DFT results

Q: What does r2SCAN with HSE06 band edges give for interstitial F in HfZrO4 (Cmmm) (remark: a lower state may be missing; the guest may have taken a host atom's site)?
A: The upper limit of the stable charge-state range is 1 e.